formula  symmetry  case  functional  remark  log10 of the solubility in N atoms per host atom (100 °C)  log10 of the solubility in N atoms per host atom (400 °C)  log10 of the solubility in N atoms per host atom (800 °C)
WSi2  I4/mmm  interstitial N, under 1 bar each of NH3 and H2, if no compound forms  DFT (r2SCAN)  not checked against measurements  -51.5  -28.0  -17.0
W2C  P-31m  N interstitial, kick-out configuration with N on the C site, in equilibrium with 1 bar N2, provided no compound precipitates  DFT (r2SCAN)  not checked against measurements; the lowest interstitial has a host atom off its site, which may take a high barrier to reach; in the undisturbed crystal it would dissolve less, bind to vacancies more strongly and perhaps move faster  -17.4  -11.6  -8.8